DFT results

We ran detailed balance with unit sticking on r2SCAN+rVV10//rev-vdW-DF2 on Al(C2H5)2F on Al/Ni-terminated NiAl(110) (remark: the same calculation in rev-vdW-DF2 missed its lab check on binding energies) and found that its log10(k_d/s⁻¹) for desorption at 200 °C is 0.7, its log10(k_d/s⁻¹) for desorption at 300 °C is 3.7 and its log10(k_d/s⁻¹) for desorption at 400 °C is 5.8.

When the cyclic adsorbate cyclo[CH2CH2CH2CH2CH2CH2CHCH] on an Ir(111) slab is calculated with detailed balance with unit sticking on optB88-vdW//rev-vdW-DF2 (remark: the same calculation in rev-vdW-DF2 missed its lab check on binding energies), the log10(k_d/s⁻¹) for desorption at 200 °C is 0.7, the log10(k_d/s⁻¹) for desorption at 300 °C is 3.7 and the log10(k_d/s⁻¹) for desorption at 400 °C is 5.8.